DFT results

[r2SCAN+rVV10 with HSE06 band edges] PbS(110) grown on ScTaO4(110): valence offset (film less substrate) = 3.39 eV
[r2SCAN] Hf/CdS(10-10) interface: interface energy = -1.05 J/m²
[r2SCAN+rVV10] NiSb(10-11)/AlGaAs2(001) [zincblende (100)]: shortest distance across = 2.31 Å, interface dipole = 0.15 eV
[r2SCAN+rVV10 with HSE06 band edges] Sr-terminated SrHfO3(101)–Na(110) interface: electron barrier = 1.86 eV
[r2SCAN] RuZn3/GaN(000-1) interface: interface energy = 1.34 J/m²
[r2SCAN+rVV10] V2O5(001)/InSe(0001) [P63/mmc]: work of separation = 0.23 J/m², shortest distance across = 3.02 Å, interface dipole = 1.62 eV
[r2SCAN+rVV10 with HSE06 band edges] Pd(001) on NaF(001) (rock salt structure): electron barrier = 4.57 eV
[r2SCAN+rVV10 with HSE06 band edges] Cmcm ZrSi(001) on Pnma Ca2Si(001) (remark: this method failed a lab check: a barrier's change between two metals on one substrate): electron barrier = 0.43 eV, hole barrier = 0.24 eV
[r2SCAN+rVV10 with HSE06 band edges] Pt(001) on SrO(001) (rock salt structure): electron barrier = 2.98 eV
[r2SCAN with HSE06 band edges] LaSi/BP(001) interface (remark: this method failed a lab check: a barrier's change between two contacts on one III–V crystal; this method failed a lab check: a barrier's change between two nitrides or other such compounds on Si or Ge): electron barrier = 0.93 eV, hole barrier = 1.01 eV
[r2SCAN+rVV10] HoTl(110)/BP(110): shortest distance across = 2.55 Å, interface dipole = -1.53 eV
[r2SCAN+rVV10] InSb(110)/HgCdTe2(112) [zincblende (110)], fit 3: work of separation = 0.87 J/m², shortest distance across = 2.72 Å, interface dipole = -0.19 eV
[r2SCAN+rVV10] Nb2O5(111)–Au(001) interface (remark: this method failed a lab check: a work of adhesion's change between two substrates): work of separation = 0.59 J/m², work of adhesion (at most twice the metal's surface energy) = 0.59 J/m², contact angle = 125 degrees
[r2SCAN] Rh2P on InAs(001): interface energy = 1.15 J/m²
[r2SCAN+rVV10 with HSE06 band edges] WSeS/MoTe2 vdW heterojunction (remark: this method failed a lab check: barrier for holes): hole barrier from the lower sheet into the upper = 0.782 eV
[r2SCAN+rVV10 with HSE06 band edges] cubic GaN(100) grown on RuTe2(100): valence offset (film less substrate) = -1.43 eV, conduction offset (film less substrate) = 0.87 eV
[r2SCAN+rVV10 with dielectric-dependent hybrid r2SCAN band edges] MgGeAs2(110) grown on MgSiAs2(110) (remark: not checked against measurements): valence offset (film less substrate) = 0.23 eV, conduction offset (film less substrate) = -0.06 eV
[r2SCAN+rVV10 with HSE06 band edges] Ta3AlC2(0001) deposited on CaNb2O6(010) (remark: this method failed a lab check: a barrier's change between two metals on one substrate): electron barrier = 1.04 eV, hole barrier = 4.24 eV
[r2SCAN+rVV10] Sc(0001) on YF3(001) (β-YF3 structure): spacing = 1.67 Å
[r2SCAN+rVV10 with HSE06 band edges] C2/m CoGe(100) on P-3m1 HfSe2(0001) (remark: this method failed a lab check: a barrier's change between two metals on one substrate): electron barrier = 0.18 eV, hole barrier = 0.82 eV
[r2SCAN+rVV10] Pnma Sb2Se3(100) on I4/mmm Ba4As2O(001): work of separation = 0.76 J/m², shortest distance across = 2.51 Å, interface dipole = 1.09 eV
[r2SCAN+rVV10] TeO2(110)/NiSi2(111) (remark: this method missed its lab check): static permittivity of the film along the normal = 21.2
[r2SCAN] Ni/CdZnTe2(001) interface: interface energy = 1.27 J/m²
[r2SCAN+rVV10 with HSE06 band edges] SrY2O4(001) grown on BaTe(100): valence offset (film less substrate) = -1.97 eV, conduction offset (film less substrate) = 1.29 eV